PBEsol, with HSE06's band energies run on LaCdAsO (P4/nmm), carriers: holes finished: acoustic phonons' share of the holes' resistance, to the nearest 5% = 5 %, holes' density-of-states mass on HSE06's bands = 0.51 mₑ
r2SCAN, for the best-conducting or the mean polarisation run on LuPt2Si2 (I4/mmm) (remark: above a zero of ε1 at 2.92 eV that is too damped to count) finished: energy of the lowest plasmon for the best-conducting or the mean polarisation = 17.06 eV